DFT results

an O vacancy with added H near the interface of amorphous Al2O3 on amorphous InGaZn4O7, 0.4 Å into the amorphous Al2O3 from interface 2 by HISS (remark: one site in one model; a nearby site is lower; a lower state of another sort isn't counted; includes a wider rearrangement of the stack; an unsure charge correction; a lower structure may be missing; the passivant doesn't stay bonded at the defect; not checked against measurements) -> passivation reaction energy (negative if exothermic) exchanging atoms with H2 molecules (Fermi level at mid-gap of amorphous InGaZn4O7) -3.10 eV
substitutional Si on the Ga site plus added H near the a-SiO<sub>2</sub>/a-InGaZnO<sub>4</sub> heterointerface (interface model 2), 4.2 Å into the amorphous InGaZnO4 from interface 1 by HISS (remark: one site in one model; not checked against measurements) -> passivation reaction energy (negative if exothermic) exchanging atoms with H2 molecules (Fermi level at mid-gap of amorphous InGaZnO4) -1.60 eV
a Zn vacancy with added H near the interface of amorphous HfO2 on amorphous InGaZn4O7, 2.2 Å into the amorphous InGaZn4O7 from interface 1 by HSE06 (remark: one site in one model; the defect moves or rebonds away from this site; includes a wider rearrangement of the stack; the passivant doesn't stay bonded at the defect; not checked against measurements) -> passivation reaction energy (negative if exothermic) exchanging atoms with H2 molecules (Fermi level at mid-gap of amorphous InGaZn4O7) -2.13 eV
Ti on In's site with added H near the interface of amorphous Al2O3 on amorphous In3GaZn2O8, 2.3 Å into the amorphous In3GaZn2O8 from interface 1 by HISS (remark: one site in one model; not checked against measurements) -> passivation reaction energy (negative if exothermic) exchanging atoms with H2 molecules (Fermi level at mid-gap of amorphous In3GaZn2O8) -1.96 eV
O vacancy with 2 added H atoms near the amorphous Al<sub>2</sub>O<sub>3</sub>/amorphous InGa<sub>3</sub>Zn<sub>2</sub>O<sub>8</sub> interface, 0.7 Å into the amorphous Al2O3 from interface 1 by HSE06 (remark: one site in one model; a lower structure may be missing; the passivant doesn't stay bonded at the defect; includes a wider rearrangement of the stack; an unsure charge correction; not checked against measurements) -> passivation reaction energy (negative if exothermic) exchanging atoms with H2 molecules (Fermi level at mid-gap of amorphous InGa3Zn2O8) -3.83 eV
O vacancy with 2 added H atoms near the amorphous Al<sub>2</sub>O<sub>3</sub>/bixbyite In<sub>2</sub>O<sub>3</sub>(001) interface, 0.1 Å into the amorphous Al2O3 from interface 1 by HSE06 (remark: one site in one model; a nearby site is lower; a lower state of another sort isn't counted; a lower structure may be missing; the passivant doesn't stay bonded at the defect; the defect moves or rebonds away from this site; includes a wider rearrangement of the stack; an unsure charge correction; not checked against measurements) -> passivation reaction energy (negative if exothermic) exchanging atoms with H2 molecules (Fermi level at mid-gap of bixbyite In2O3) -4.21 eV
N substituting for O, with H added, near the a-Al<sub>2</sub>O<sub>3</sub>/a-InGaZnO<sub>4</sub> interface, 2.5 Å into the amorphous InGaZnO4 from interface 1 by HISS (remark: one site in one model; includes a wider rearrangement of the stack; its depth differs with its charge; the passivant doesn't stay bonded at the defect; not checked against measurements) -> passivation reaction energy (negative if exothermic) exchanging atoms with H2 molecules (Fermi level at mid-gap of amorphous InGaZnO4) -2.12 eV
a Si dangling bond (backed by two Si and one O) with added H near the interface of HfO2/SiO2 on Si(001) (model 2), 0.6 Å into the Si from interface 1, the upper (001) face of Si against SiO2 by HISS (remark: one site in one model; a lower structure may be missing; the same calculation in HSE06 missed its lab check) -> passivation reaction energy (negative if exothermic) exchanging atoms with H2 molecules (Fermi level at mid-gap of Si) -1.45 eV